DFT results

low-density a-InGaZnO4 model with ρ = 5.24 g·cm⁻³, O atom (neighbours Ga at 1.84 Å (which has 4 O), In at 2.11 Å (5 O), In at 2.12 Å (4 O); 2.98 Å from the defect) at an O vacancy (charge +2; the missing O was bonded to 2 In and 2 Zn; nearest metals Zn at 2.3 Å, In at 2.5 Å, Zn at 3.1 Å, Ga at 3.3 Å and In at 3.3 Å) by LAK with a full core hole on r2SCAN geometries (remark: such values missed their lab check; a learned potential made the glass) -> shift of the onset of the O K-edge absorption (relative to the same atom without the defect) -0.32 eV, shift of the centroid of the O K-edge absorption (relative to the same atom without the defect) -0.06 eV